DFT results

Ba2Sc2O5 [Pbcm] by r²SCAN => formation enthalpy -3.41 eV/atom
Ba13LaAcSn13O42 [P1] by B3LYP => formation enthalpy -2.36 eV/atom